DFT results

* VNi7 intermetallic (space group Fm-3m): r2SCAN unscreened Drude plasma energy 3.46 eV, lowest plasmon energy 10.75 eV, negative of the ratio of the real to the imaginary part of the permittivity at 633 nm 0.62, αs (opaque sample) 29 %, visible transmittance T_vis at a film thickness of 10 nm 14 %, average interband ε₂ between 800 and 2500 nm 79